{"formula": "AbA CaC-stacked parallel heterobilayer of MoSe2 atop WSe2", "case": "sites lettered from the bottom, anions in capitals, strained to a common lattice, doped by two symmetric gates, carriers at 300 K, atoms held fixed, steps are vacuum above minus below, each extrapolated to the plane midway between the outermost atoms", "xc": "rev-vdW-DF2", "remark": "the same calculation in r2SCAN+rVV10 missed its lab check", "electrostatic potential step with 3×10¹³ holes per cm² [mV]": -54.7, "electrostatic potential step with 1×10¹³ holes per cm² [mV]": -12.2, "electrostatic potential step with 0.3×10¹³ holes per cm² [mV]": 5.1, "electrostatic potential step with no carriers [mV]": 13.2, "electrostatic potential step with 0.3×10¹³ electrons per cm² [mV]": -0.6, "electrostatic potential step with 1×10¹³ electrons per cm² [mV]": -30.6}
{"formula": "4-layer stack of InSe in AbbA BccB AbbA BccB stacking", "case": "sites lettered from the bottom, anions in capitals, doped by two symmetric gates, carriers at 300 K, atoms held fixed, steps are vacuum above minus below, each extrapolated to the plane midway between the outermost atoms", "xc": "r2SCAN+rVV10", "remark": "this method missed its lab check", "electrostatic potential step with 3×10¹³ holes per cm² [mV]": -0.7, "electrostatic potential step with 1×10¹³ holes per cm² [mV]": -0.1, "electrostatic potential step with 0.3×10¹³ holes per cm² [mV]": -0.6, "electrostatic potential step with no carriers [mV]": -1.0, "electrostatic potential step with 0.3×10¹³ electrons per cm² [mV]": -0.2, "electrostatic potential step with 1×10¹³ electrons per cm² [mV]": 0.1}
{"formula": "van der Waals stack of two identically oriented H-MoTe2 monolayers arranged as AbA BcB", "case": "sites lettered from the bottom, anions in capitals, doped by two symmetric gates, carriers at 300 K, atoms held fixed, steps are vacuum above minus below, each extrapolated to the plane midway between the outermost atoms", "xc": "rev-vdW-DF2", "remark": "the same calculation in r2SCAN+rVV10 missed its lab check", "electrostatic potential step with 3×10¹³ holes per cm² [mV]": -25.8, "electrostatic potential step with 1×10¹³ holes per cm² [mV]": -44.0, "electrostatic potential step with 0.3×10¹³ holes per cm² [mV]": -53.5, "electrostatic potential step with no carriers [mV]": -58.3, "electrostatic potential step with 0.3×10¹³ electrons per cm² [mV]": -54.2, "electrostatic potential step with 1×10¹³ electrons per cm² [mV]": -45.8}
{"formula": "untwisted double-layer WS2 with staggered AbA BcB stacking order", "case": "sites lettered from the bottom, anions in capitals, doped by two symmetric gates, carriers at 300 K, atoms held fixed, steps are vacuum above minus below, each extrapolated to the plane midway between the outermost atoms", "xc": "rev-vdW-DF2", "remark": "the same calculation in r2SCAN+rVV10 missed its lab check", "electrostatic potential step with 3×10¹³ holes per cm² [mV]": -43.4, "electrostatic potential step with 1×10¹³ holes per cm² [mV]": -54.3, "electrostatic potential step with 0.3×10¹³ holes per cm² [mV]": -58.9, "electrostatic potential step with no carriers [mV]": -61.1, "electrostatic potential step with 0.3×10¹³ electrons per cm² [mV]": -55.0, "electrostatic potential step with 1×10¹³ electrons per cm² [mV]": -43.4}
{"formula": "AbC AcB-stacked antiparallel bilayer ZrSe2", "case": "sites lettered from the bottom, anions in capitals, doped by two symmetric gates, carriers at 300 K, atoms held fixed, steps are vacuum above minus below, each extrapolated to the plane midway between the outermost atoms", "xc": "LDA", "remark": "the same calculation in r2SCAN+rVV10 missed its lab check", "electrostatic potential step with 3×10¹³ holes per cm² [mV]": 72.3, "electrostatic potential step with 1×10¹³ holes per cm² [mV]": 90.5, "electrostatic potential step with 0.3×10¹³ holes per cm² [mV]": 108.1, "electrostatic potential step with no carriers [mV]": 112.0, "electrostatic potential step with 0.3×10¹³ electrons per cm² [mV]": 100.2, "electrostatic potential step with 1×10¹³ electrons per cm² [mV]": 68.7}
{"formula": "AbA BcB-stacked Janus bilayer MoSSe (Se-Mo-S/S-Mo-Se)", "case": "sites lettered from the bottom, anions in capitals, doped by two symmetric gates, carriers at 300 K, atoms held fixed, steps are vacuum above minus below, each extrapolated to the plane midway between the outermost atoms", "xc": "rev-vdW-DF2 with spin-orbit coupling", "remark": "the same calculation in r2SCAN+rVV10 missed its lab check", "electrostatic potential step with 3×10¹³ holes per cm² [mV]": -63.5, "electrostatic potential step with 1×10¹³ holes per cm² [mV]": -71.3, "electrostatic potential step with 0.3×10¹³ holes per cm² [mV]": -74.3, "electrostatic potential step with no carriers [mV]": -75.6, "electrostatic potential step with 0.3×10¹³ electrons per cm² [mV]": -67.6, "electrostatic potential step with 1×10¹³ electrons per cm² [mV]": -52.8}
{"formula": "AbA BcB-stacked Janus bilayer WSSe (S-W-Se/Se-W-S)", "case": "sites lettered from the bottom, anions in capitals, doped by two symmetric gates, carriers at 300 K, atoms held fixed, steps are vacuum above minus below, each extrapolated to the plane midway between the outermost atoms", "xc": "rev-vdW-DF2 with spin-orbit coupling", "remark": "the same calculation in r2SCAN+rVV10 missed its lab check", "electrostatic potential step with 3×10¹³ holes per cm² [mV]": -7.3, "electrostatic potential step with 1×10¹³ holes per cm² [mV]": -16.0, "electrostatic potential step with 0.3×10¹³ holes per cm² [mV]": -26.9, "electrostatic potential step with no carriers [mV]": -38.9, "electrostatic potential step with 0.3×10¹³ electrons per cm² [mV]": -35.0, "electrostatic potential step with 1×10¹³ electrons per cm² [mV]": -27.0}
{"formula": "0°-aligned heterobilayer with a MoS2 bottom layer, a WS2 top layer and the stacking sequence AbA BcB", "case": "sites lettered from the bottom, anions in capitals, strained to a common lattice, doped by two symmetric gates, carriers at 300 K, atoms held fixed, steps are vacuum above minus below, each extrapolated to the plane midway between the outermost atoms", "xc": "rev-vdW-DF2 with spin-orbit coupling", "remark": "the same calculation in r2SCAN+rVV10 missed its lab check", "electrostatic potential step with 3×10¹³ holes per cm² [mV]": 34.5, "electrostatic potential step with 1×10¹³ holes per cm² [mV]": -4.2, "electrostatic potential step with 0.3×10¹³ holes per cm² [mV]": -19.6, "electrostatic potential step with no carriers [mV]": -26.6, "electrostatic potential step with 0.3×10¹³ electrons per cm² [mV]": -4.9, "electrostatic potential step with 1×10¹³ electrons per cm² [mV]": 36.3}
{"formula": "AbA/CaC/AbA-stacked 3-layer MoSe2", "case": "sites lettered from the bottom, anions in capitals, doped by two symmetric gates, carriers at 300 K, atoms held fixed, steps are vacuum above minus below, each extrapolated to the plane midway between the outermost atoms", "xc": "r2SCAN+rVV10", "remark": "this method missed its lab check", "electrostatic potential step with 3×10¹³ holes per cm² [mV]": 0.0, "electrostatic potential step with 1×10¹³ holes per cm² [mV]": 0.0, "electrostatic potential step with 0.3×10¹³ holes per cm² [mV]": 0.0, "electrostatic potential step with no carriers [mV]": 0.0, "electrostatic potential step with 0.3×10¹³ electrons per cm² [mV]": 0.0, "electrostatic potential step with 1×10¹³ electrons per cm² [mV]": 0.0}
{"formula": "AbC AcB-stacked antiparallel bilayer HfSe2", "case": "sites lettered from the bottom, anions in capitals, doped by two symmetric gates, carriers at 300 K, atoms held fixed, steps are vacuum above minus below, each extrapolated to the plane midway between the outermost atoms", "xc": "rev-vdW-DF2 with spin-orbit coupling", "remark": "the same calculation in r2SCAN+rVV10 missed its lab check", "electrostatic potential step with 3×10¹³ holes per cm² [mV]": 47.3, "electrostatic potential step with 1×10¹³ holes per cm² [mV]": 56.6, "electrostatic potential step with 0.3×10¹³ holes per cm² [mV]": 68.1, "electrostatic potential step with no carriers [mV]": 78.4, "electrostatic potential step with 0.3×10¹³ electrons per cm² [mV]": 60.3, "electrostatic potential step with 1×10¹³ electrons per cm² [mV]": 37.2}
{"formula": "an antiparallel bilayer of PtS2 in AbC AcB stacking", "case": "sites lettered from the bottom, anions in capitals, doped by two symmetric gates, carriers at 300 K, atoms held fixed, steps are vacuum above minus below, each extrapolated to the plane midway between the outermost atoms", "xc": "r2SCAN+rVV10", "remark": "this method missed its lab check", "electrostatic potential step with 3×10¹³ holes per cm² [mV]": 82.0, "electrostatic potential step with 1×10¹³ holes per cm² [mV]": 90.7, "electrostatic potential step with 0.3×10¹³ holes per cm² [mV]": 94.1, "electrostatic potential step with no carriers [mV]": 95.7, "electrostatic potential step with 0.3×10¹³ electrons per cm² [mV]": 90.9, "electrostatic potential step with 1×10¹³ electrons per cm² [mV]": 81.1}
{"formula": "untwisted double-layer WSe2 with staggered AbA BcB stacking order", "case": "sites lettered from the bottom, anions in capitals, doped by two symmetric gates, carriers at 300 K, atoms held fixed, steps are vacuum above minus below, each extrapolated to the plane midway between the outermost atoms", "xc": "LDA", "remark": "the same calculation in r2SCAN+rVV10 missed its lab check", "electrostatic potential step with 3×10¹³ holes per cm² [mV]": -49.3, "electrostatic potential step with 1×10¹³ holes per cm² [mV]": -61.3, "electrostatic potential step with 0.3×10¹³ holes per cm² [mV]": -65.1, "electrostatic potential step with no carriers [mV]": -66.7, "electrostatic potential step with 0.3×10¹³ electrons per cm² [mV]": -62.5, "electrostatic potential step with 1×10¹³ electrons per cm² [mV]": -53.7}
{"formula": "a bilayer of α-In2Se3 (fourfold side down) on α-In2Se3 (fourfold side up) in AcBbA BcCaB stacking", "case": "sites lettered from the bottom, anions in capitals, doped by two symmetric gates, carriers at 300 K, atoms held fixed, steps are vacuum above minus below, each extrapolated to the plane midway between the outermost atoms", "xc": "r2SCAN+rVV10", "remark": "this method missed its lab check", "electrostatic potential step with 3×10¹³ holes per cm² [mV]": 0.7, "electrostatic potential step with 1×10¹³ holes per cm² [mV]": 0.7, "electrostatic potential step with 0.3×10¹³ holes per cm² [mV]": 0.3, "electrostatic potential step with no carriers [mV]": -0.5, "electrostatic potential step with 0.3×10¹³ electrons per cm² [mV]": -1.7, "electrostatic potential step with 1×10¹³ electrons per cm² [mV]": -4.2}
{"formula": "parallel-stacked bilayer MoSi2N4 (AbBcBbA BcCaCcB)", "case": "sites lettered from the bottom, anions in capitals, doped by two symmetric gates, carriers at 300 K, atoms held fixed, steps are vacuum above minus below, each extrapolated to the plane midway between the outermost atoms", "xc": "rev-vdW-DF2 with spin-orbit coupling", "remark": "the same calculation in r2SCAN+rVV10 missed its lab check", "electrostatic potential step with 3×10¹³ holes per cm² [mV]": 14.1, "electrostatic potential step with 1×10¹³ holes per cm² [mV]": 42.5, "electrostatic potential step with 0.3×10¹³ holes per cm² [mV]": 91.9, "electrostatic potential step with no carriers [mV]": 135.6, "electrostatic potential step with 0.3×10¹³ electrons per cm² [mV]": 82.0, "electrostatic potential step with 1×10¹³ electrons per cm² [mV]": 37.2}
{"formula": "multilayer MoS2 (N = 4 layers) in AbA/BcB/CaC/AbA registry", "case": "sites lettered from the bottom, anions in capitals, doped by two symmetric gates, carriers at 300 K, atoms held fixed, steps are vacuum above minus below, each extrapolated to the plane midway between the outermost atoms", "xc": "LDA", "remark": "the same calculation in r2SCAN+rVV10 missed its lab check", "electrostatic potential step with 3×10¹³ holes per cm² [mV]": -118.1, "electrostatic potential step with 1×10¹³ holes per cm² [mV]": -194.8, "electrostatic potential step with 0.3×10¹³ holes per cm² [mV]": -232.8, "electrostatic potential step with no carriers [mV]": -250.9, "electrostatic potential step with 0.3×10¹³ electrons per cm² [mV]": -226.7, "electrostatic potential step with 1×10¹³ electrons per cm² [mV]": -177.0}